According to HSE06 hybrid DFT, Mg$_{4}$Te$_{3}$S (Amm2) has a cell volume per atom of 31.8 A^3/atom.